First-principles data

| Compound | System | Functional | Remark | Result |
|---|---|---|---|---|
| CH₃O* adlayer on Ni–Si-terminated NiSi(010) (cell axes b < a < c) | A = 1.16 nm² | r2SCAN+rVV10//rev-vdW-DF2 | not checked against measurements; the surface itself rearranges; at best metastable in rev-vdW-DF2; may be far too high, as forms that rebuild the surface were set aside | ΔEf per adsorbate at θ = 11.3 nm⁻² (ref. CH₄(g), H₂O(g), H₂(g)) 0.53 eV; ΔEf per adsorbate at θ = 12.1 nm⁻² (ref. CH₄(g), H₂O(g), H₂(g)) 0.83 eV |
| glassy SiO₂ | reaction Si-O + H2 → Si-H + H-O of one molecule with one Si-O bond, averaged over 3 representative bonds | r2SCAN+rVV10 | barely checked against measurements; a learned potential made the glass; probably about 0.2 eV too low, to judge by coupled cluster on molecules | TS energy (relative to the isolated molecule and bare glass) 2.64 eV; E_act with respect to the molecule's most favorable state next to the bond 2.74 eV |
| first intermediate in the aqueous cleavage of the Si-O bond of SiF2-O in the ring SiF2O(SiH2O)3 (a cluster model of SiO2) by HF with H3O⁺ | 3 further explicit waters, etchant at 1 mol/L, its parts already together, associative path; at this point: adduct | ωB97M-V/SMD//B3LYP-D4 | - | Wiberg bond order between the central Si and the leaving O 0.64; IAO partial charge of the central Si 2.00 e; IAO charge q(O) of the leaving atom -0.99 e |
| GaN:Se (P6_3mc, N_Se = 9.2×10²⁰ cm⁻³, substitutional on 2.08% of the N sublattice) | neutral dopants on a regular lattice, r2SCAN cell of the dopant-free crystal, SOC off | LAK on r2SCAN geometries | not checked against measurements | EF − EC (rigid-band approximation, undoped host at the same electron concentration) 1.134 eV; DOS at the Fermi level in the rigid-band approximation (undoped host, same electron density) 1.7e+21 per eV per cm³ |